First-principles data

## the reaction Hf(CH3)(Cp)* → Hf(CH3)* + (Cp)* on Hf/N-terminated HfN(100)
rev-vdW-DF2 results
remark: this method puts whole depositions too far uphill
reaction energy relative to isolated adsorbed species, without coadsorbate interactions: 1.24 eV

## corundum (Al₂O₃), Cl–Si defect pair (Cl(O)–Si(Al)), charge -1, spin 1/2, about C1 symmetry, nucleus: Al with 5 O at 1.80 to 1.99 Å and 1 Cl at 2.13 Å, 4.49 Å from the atom with the most spin
DD-PBE0 on HSE06 geometries results
remark: the isotropic part lacks core polarization
isotropic component of the aluminum-27 hyperfine interaction: 20.5 MHz
²⁷Al dipolar hyperfine coupling b (A∥ = a_iso + 2b): 1.36 MHz

## Ti-doped Σ3 (112)[11̄0] symmetric tilt grain boundary of fcc Ir, substitutional at Ir site, 1.38 solute atoms/nm²
PBEsol with spin–orbit coupling + Landauer transport results
remark: the same calculation in r2SCAN missed its lab check on pure metals' clean boundaries; the solute hardly binds there; the solute's site lies off the boundary plane; may not be converged
additional specific resistance due to the solute: 0.090 fΩ m²
RA product: 0.691 fΩ m²
mean electron reflectance: 56.8 %
Landauer G/A: 0.8215 ×10¹⁵ S/m²

## acidic Zr–N hydrolysis of Zr(OH)₃-NHZr(OH)₃ (oxidized Zr nitride surface cluster) with H₃O⁺(aq), hydrolysis reaction, 3 additional explicit waters, etchant concentration 1 mol/L
ωB97M-V/SMD//B3LYP-D4 results
remark: this method missed its lab check; includes the metal's uptake of water; the metal may hold too few waters; forms with a further bridge, which can be much lower, were left out
ΔG(separated reactants → TS) at 25 °C for Zr–N rupture: -126.4 kJ mol⁻¹
relative Gibbs energy of the post-reaction complex (25 °C, separated reactants as zero): -227.5 kJ mol⁻¹

## Sb on Ir's site in amorphous Ir45Ta55, mean over sites
r²SCAN results
remark: a learned potential made the glass
QTAIM charge of Sb: -0.16 e
volume enclosed by the zero-flux surfaces around Sb: 18.8 Å³
magnetic moment per Sb atom: 0 μ_B
shortest Sb–X distance (X = any atom): 2.62 Å

## the reaction Ti(N(CH3)2)2Cl2* → Ti(N(CH3)2)Cl2* + N(CH3)2* on Al-terminated Al3Ti(110) precovered with 7.1 CH3 per nm², 1.4 nm² cell
rev-vdW-DF2 results
remark: this method missed its lab check on clean surfaces' barriers; an adsorbed state may be short-lived; the layer has a lower arrangement that the search missed; the layer rearranges into a higher form than its reference, and a lower one may exist; the search may have missed a lower arrangement of the layer; the layer is metastable; only an estimate, as no saddle converged
forward barrier Ea,fwd, referenced to the adsorbed reactant: 3.04 eV

## dissociation of adsorbed CH₃CH₂CH₂CH₂ into adsorbed CH₃CH₂CH₂CH and H on the Al/Ru-terminated RuAl(110) surface
RPBE//rev-vdW-DF2 results
remark: not checked against measurements
reaction energy relative to isolated adsorbed species, without coadsorbate interactions: -0.28 eV

## GaN, Ca–Fe defect pair (Ca(Ga)–Fe(Ga)), charge 0, spin 2, about Cs symmetry, nucleus: Ga with 4 N at 1.94 to 1.96 Å, 3.21 Å from the atom with the most spin, mean of 2 alike
HSE results
remark: the isotropic part lacks core polarization
isotropic hyperfine parameter a(⁶⁹Ga): 9.89 MHz
dipolar hyperfine coupling T(⁶⁹Ga) (A∥ = A_iso + 2T): 1.48 MHz

## AlN, Ca–Hf defect pair (Ca(Al)–Hf(Al)), charge -1, spin 1/2, about C1 symmetry, nucleus: Hf with 5 N at 2.01 to 2.89 Å, part of the defect and with the most spin
PBEsol on HSE06 geometries results
spin-up minus spin-down electron count in the atom's Voronoi cell: 0.258 electrons

## Al(CH3CH(CH2)CH3)2(acac) adsorbed on Al/Cu-terminated η2-CuAl(001) (axes b < c < a), acac: acetylacetonate
rev-vdW-DF2 results
closest O(ads)–Al(surf) contact: 1.87 Å
closest C(ads)–Al(surf) contact: 2.13 Å
maximum Al-C bond length within the adsorbate: 2.00 Å
longest intra-adsorbate C-C bond length: 1.55 Å
maximum Al-O bond length within the adsorbate: 1.89 Å
maximum C-O bond length within the adsorbate: 1.50 Å

## gaseous HfCl(NMe2)2, name: chlorobis(dimethylamido)hafnium
G0W0@ωB97X-D3(BJ)//ωB97X-D3(BJ) results
remark: not checked against measurements
binding energy of occupied level 7 counted down from the HOMO, degenerate levels counted once: 11.9 eV
binding energy of occupied level 8 counted down from the HOMO, degenerate levels counted once: 12.4 eV
binding energy of occupied level 9 counted down from the HOMO, degenerate levels counted once: 13.2 eV
binding energy of occupied level 10 counted down from the HOMO, degenerate levels counted once: 13.5 eV
binding energy of occupied level 11 counted down from the HOMO, degenerate levels counted once: 14.0 eV
binding energy of occupied level 12 counted down from the HOMO, degenerate levels counted once: 15.3 eV

## gaseous SiFBr3, name: tribromofluorosilane
G0W0@ωB97X-D3(BJ)//ωB97X-D3(BJ) results
binding energy of occupied level 7 counted down from the HOMO, degenerate levels counted once: 16.8 eV
binding energy of occupied level 8 counted down from the HOMO, degenerate levels counted once: 19.2 eV

## ferroelectric orthorhombic HfO₂, N replacing O, 4-fold Hf-coordinated O site, mean distance 2.18 Å, total magnetic moment 0 μB for q = +7 and 1 μB for q = +6
HSE results
remark: it has rearranged away from the named sites; a lower electronic state was found; one charge is never the lowest (negative U); an unsure charge correction; a lower structure may be missing; such values missed their lab check
Franck–Condon shift dFC in charge state +7, from the geometry of charge state +6: 2.66 eV
Franck–Condon shift dFC in charge state +6, from the geometry of charge state +7: 3.79 eV

## biaxially strained (+3.0%) clean Si(001)-(2×1), neutral Bi atom on Si's site, periodic surface cell, 2.51 nm²
rev-vdW-DF2//r²SCAN+rVV10 results
remark: r2SCAN+rVV10 missed its lab check; a bare dimer is flat rather than buckled in some state; a structure isn't fully relaxed; includes a rearrangement of the surface; on this stretched face a flat dimer may be lower; the reference has a trapped carrier, so it depends on that one's depth
ΔE(9→3) under a dimer row, negative when favorable: -0.11 eV

## diffusion of Re along the (112̄2)[11̄00] symmetric tilt GB in hcp Ru
RPBE results
remark: the same calculation in r2SCAN missed its lab check
total activation energy for diffusion along [11̄00]: 4.20 eV
total activation energy for diffusion along [112̄3̄]: 3.32 eV
change in diffusion activation energy from bulk to boundary (direction of lowest activation energy): -1.62 eV
activation energy in the easiest direction minus the bulk value, plus the segregation energy: -1.67 eV

## ZrO₂ in the tetragonal P42/nmc structure with La replacing 6.25% of the cations, charge-balanced by vacancies on 1.56% of the O sites, εxx = εyy = -1% referred to the polar phase's (001) plane, this phase's own lowest-energy orientation, one SQS realization, Zr₃₀La₂O₆₃
HSE06 on r²SCAN+rVV10 geometries results
remark: the same calculation in r2SCAN+rVV10 missed its lab check
energy above the polar Pca2_1 film: 4.7 meV per formula unit

## diamond (C), Ge–C defect pair (Ge(C)–Cᵢ), charge +1, spin 1/2, about C1 symmetry, nucleus: C with 4 C at 1.50 to 1.56 Å, 2.28 Å from the atom with the most spin
HSE results
smallest-magnitude principal value of the ¹³C hyperfine tensor: 28.0 MHz
intermediate-magnitude principal value of the ¹³C hyperfine tensor: 28.5 MHz
¹³C hyperfine principal value Azz (largest in magnitude): 44.0 MHz
core-polarization contribution to the ¹³C isotropic hyperfine coupling constant: -4.68 MHz

## tetragonal PbTiO3 in P4mm, As on O's site, on the 1b site with 1 Ti neighbours at a mean 1.76 Å
r²SCAN results
Bader charge on As for defect charge state q = +7: 2.47 e

## β-Si₃N₄, Mg–Mg defect pair (Mg(Si)–Mg(Si)), lowest formation energy configuration for each q
DD-r²SCAN results
remark: the pair may not be bound; the supercell may bias an open shell's anisotropy; not checked against measurements
formation energy shift per percent of tensile biaxial (001) strain, q = -3, at EF = EV: -457 meV/%
minimum ∂E_form/∂ε over orientations, uniaxial tension along [100] with lateral relaxation, charge state -3, Fermi level at Ev: -203 meV/%
max. dE_f/dε over orientations (uniaxial stress ∥ [100], tensile ε > 0, q = -3, EF = E_VBM): -86 meV/%

## a-GaZnO (Ga:Zn = 5:1), O atom (neighbours Ga at 1.78 Å (which has 4 O), Ga at 1.83 Å (6 O); 3.28 Å from the defect) at an O vacancy holding one H (charge +1; as H on metal; the missing O was bonded to 3 Ga; nearest metals Ga at 1.6 Å, Ga at 1.9 Å, Ga at 3.0 Å, Ga at 3.2 Å and Ga at 3.6 Å)
HSE06 ΔSCF on r²SCAN geometries results
remark: not checked against measurements; a learned potential made the glass; includes a lasting rearrangement of the glass; without the cell's charged background, about 0.2 eV higher per unit of positive charge
ΔEB(O 1s) with respect to the pristine-film O average: -1.29 eV

## 4H-SiC in P6₃mc, hexagonal, Ti–C defect pair (Ti(Si)–Cᵢ), 4H polytype, charge +1, spin 1/2, on the quasi-cubic site of Si, about Cs symmetry, nucleus: C with 3 Si at 1.84 to 1.86 Å and 1 Ti at 2.02 Å, 2.89 Å from the atom with the most spin
PBEsol on HSE06 geometries results
remark: this charge is never the stable one
isotropic HFCC for ¹³C: 4.40 MHz
axial component b of the carbon-13 hyperfine tensor (A∥ = a + 2b): 5.86 MHz
spin-up minus spin-down electron count in the atom's Voronoi cell: 0.059 electrons

## amorphous indium gallium zinc oxide with an atomic ratio of In:Ga:Zn = 2:3:1, O atom (bonded to 1 In, 2 Ga and 1 Zn; 3.79 Å from the defect) at interstitial H (charge +1; as a hydroxyl; nearest metals Zn at 2.5 Å, In at 2.7 Å, Zn at 2.7 Å, In at 2.8 Å and Ga at 3.1 Å)
HSE06 on r²SCAN geometries results
remark: such values missed their lab check; a learned potential made the glass; includes a lasting rearrangement of the glass
¹⁷O quadrupole coupling constant (C_Q): -1.18 MHz

## Si₂H₆* + F* → SiH₃SiH₂* + HF* over Mo(110) at an F precoverage of 7.1 per nm², cell cross-section 1.12 nm^2
optB88-vdW//rev-vdW-DF2 results
remark: not checked against measurements; the layer rearranges into a higher form than its reference, and a lower one may exist; an adsorbate has partly split; an adsorbed state may be short-lived; it may split as it lands
reaction energy relative to isolated adsorbed species, without coadsorbate interactions: 1.09 eV

## clean Si(001)-2×1, reaction GeH3CH3(g) → GeH2CH3* + H* (dissociative adsorption) at facing atoms of two dimer rows (bare Si and bare Si), 2.36 nm² cell
HSE06-D3(BJ)//r²SCAN+rVV10 results
remark: not checked against measurements; a state with two lone dangling bonds may have a lower, spin-polarized form
E_rxn (product vs. separated reactants): -2.30 eV

## clean Cu(111), C atom (in a molecule with no bond to the surface; bonded to H and 2 C; one of 2 alike) of intact adsorbed pyrrole, surface coverage 1.14 nm⁻²
r²SCAN+rVV10 results
bond distance R(C–H): 1.08 Å
min. C-C bond distance: 1.39 Å
largest bond length d(C–C): 1.43 Å
perpendicular height above the outermost heavy atom of the adsorbate-free substrate: 2.5 Å

## bilayer of PtSSe (Se-Pt-S from the bottom) on GaS midway between AbbA BcA and AbbA CaB stacking, stacking listed bottom to top, anions in uppercase, layers strained to a common in-plane lattice constant
rev-vdW-DF2 results
remark: not checked against measurements
potential step ΔV (upper minus lower vacuum): -814.5 mV

## bare hexagonal La2O3(0001), reaction LaCl3* + CO(g) → LaCl3(CO)* at a top La atom (originally bonded to 6 O), 1.20 nm² cell
RPBE//r²SCAN+rVV10 results
remark: not checked against measurements; a state may be metastable
reaction energy ΔE for taking up the ligand: 0.27 eV

## single Co adatom on the Ta_0.75Zn_0.25 top layer of Ta(110)
transition-state theory on r²SCAN+rVV10 results
remark: not checked against measurements; functionals disagree on its spin; the added element's arrangement is assumed
jump rate per path along the easiest diffusion direction at 25 °C: 0.036 s⁻¹
jump rate per path along the easiest diffusion direction at 100 °C: 26 s⁻¹
jump rate per path along the easiest diffusion direction at 250 °C: 46000 s⁻¹
jump rate per path along the easiest diffusion direction at 400 °C: 2.9e+06 s⁻¹

## aqueous cleavage of the Si-Sb bond of SiH2(OH)-SbH2 (a cluster model of antimony-doped silicon) by F⁻ with NH4⁺, associative reaction path, 1 M etchant as a preformed complex, 3 added explicit waters
ωB97M-V/SMD//B3LYP-D4 results
remark: this method missed its lab check
ΔG(separated reactants → reactant complex) at 25 °C: 22.5 kJ mol⁻¹
free-energy difference at 25 °C (first intermediate, an adduct, minus separated reactants): 18.8 kJ mol⁻¹
relative free energy of the bond-cleaved second intermediate bearing a new group on its center (25 °C, sum of isolated reactants set to zero): 3.5 kJ mol⁻¹
ΔG‡ for H transfer via TS3 measured from the separated reactants at 25 °C: 22.8 kJ mol⁻¹
relative Gibbs energy of the post-reaction complex (25 °C, separated reactants as zero): -49.6 kJ mol⁻¹

## loss of H⁺ and H₂O from [Sr(C₂H₃O₂)(H₂O)₈]⁺ to give [Sr(C₂H₃O₂)(OH)(H₂O)₆] in water, ligand, in any protonation state: acetate
ωB97M-V/SMD//B3LYP-D4 with no outer waters and a literature proton hydration energy results
remark: this method missed its lab check; the method's mean absolute error on like measurements is 4.1 log units
pKa (25 °C): 15.1
standard Gibbs free energy change for the reaction at 25 °C: 86.2 kJ mol⁻¹

## Si-site vacancy in the interface region of Al₂O₃ on a 4H-SiC(0001) substrate, interface 2: Al₂O₃ on C-face 4H-SiC(0001̄), depth in SiC: 1.4 Å, nearest neighbors of site: 4 C
r²SCAN results
remark: one site in one model; a metastable level in HSE06; the defect moves or rebonds away from this site; the same calculation in HSE06 missed its lab check
position of the +1/0 charge transition level relative to the valence-band maximum of 4H-SiC: 2.23 eV

## bare zinc-blende ZnS(110), C atom (bonded to 3 H and C) of intact adsorbed EtSH, surface coverage 0.82 nm⁻²
r²SCAN ΔSCF on r²SCAN+rVV10 geometries results
remark: not checked against measurements
C 1s core-level shift vs. C bonded to 3 H and C in gaseous EtSH: -0.31 eV
initial-state part of the C 1s shift (relative to C bonded to 3 H and C in gaseous EtSH): 0.85 eV
final-state (screening) part of the C 1s shift (relative to C bonded to 3 H and C in gaseous EtSH): -1.16 eV